Computed values

Formula & Symmetry & System & Functional & Result \\
\hline
Rb4LiNp3O12 & I4/mmm & - & r2SCAN+U & quadrupole coupling size (Li) 0.013 MHz; highest NQR line (Li) 0.007 MHz \\
Ba2GaGe3 & Fmmm & - & r2SCAN meta-GGA & permittivity at 633 nm (ε1) 6.5; permittivity at 633 nm (ε2) 10 \\
Fe6Ge6Lu & P6/mmm & - & r2SCAN meta-GGA & mean interband ε2 from 800 to 2500 nm 36 \\
Ag3Br2Cl2 & P-1 & - & r2SCAN+rVV10 & permittivity at 633 nm (ε1) 1.1; permittivity at 633 nm (ε2) 0.34 \\
Ti2Rh2BiSb & Pm & - & r2SCAN meta-GGA & electrons per atom (filled shells, Bi 6p) 3.6; band centre from the valence band top (filled shells, Bi 6p) -3.30 eV; electrons per atom (filled shells, Sb 5s) 1.5; band centre from the valence band top (filled shells, Sb 5s) -10.10 eV; electrons per atom (filled shells, Sb 5p) 3.6; band centre from the valence band top (filled shells, Sb 5p) -3.50 eV \\
Ag4BrI3 & I-42m & - & HSE06 hybrid DFT & calculated least direct gap 2.44 eV; calculated band gap with spin-orbit coupling 2.21 eV; calculated least direct gap with spin-orbit coupling 2.21 eV \\
La3Ir4P4 & Immm & - & r2SCAN meta-GGA & elastic constant (C44) 84.6 GPa; elastic constant (C55) 75.9 GPa; elastic constant (C66) 93.3 GPa \\
Ir2Ni & C2/m & Ir-193 Moessbauer spectrometry & r2SCAN meta-GGA & mean isomer shift against Ir metal 0.40 mm/s \\
CuLaNi & Pmma & - & r2SCAN meta-GGA & mean Bader basin volume (La) 22.2 Å³; mean Bader basin volume (Ni) 18.0 Å³; mean Bader basin volume (Cu) 19.4 Å³ \\
Ba2Cr3O8Y & P4/mmm & - & HSE06 hybrid DFT & sizes of the largest moments within atomic spheres (Cr) 2.35 μB \\
MnP4O12 & P21/c & - & r2SCAN+U & net magnetic moment 0.18 μB per atom \\
Sc3Ag4Ge4 & Immm & - & r2SCAN meta-GGA & states at the Fermi level per eV per atom of its element (Sc 3d) 0.55; states at the Fermi level per eV per atom of its element (Ag 4d) 0.056; states at the Fermi level per eV per atom of its element (Ge 4s) 0.018; states at the Fermi level per eV per atom of its element (Ge 4p) 0.18 \\
Br3Y2 & C2/m & - & r2SCAN+rVV10 & electron density of states mass 4.1 m_e; effective density of conduction states at 300 K 2.1e+20 per cm³; distance to the next conduction band 0.01 eV; hole mass 5.6 m_e; hole density of states mass 8.8 m_e; effective density of valence states at 300 K 6.5e+20 per cm³ \\
AgSeF6 & P312 & - & r2SCAN meta-GGA & permittivity at 633 nm (ε1) 0.65; permittivity at 633 nm (ε2) 0.67 \\
BaCCl2N2Yb & Cm & - & r2SCAN meta-GGA & mean Bader basin volume (Ba) 25.7 Å³; mean Bader basin volume (Yb) 16.9 Å³; mean Bader basin volume (C) 6.8 Å³; mean Bader basin volume (N) 17.9 Å³; mean Bader basin volume (Cl) 31.5 Å³ \\
In2Mg2Sr & I4/mmm & - & r2SCAN meta-GGA & resistivity times mean free path along worst axis 16.1 ×10⁻¹⁶ Ω m² \\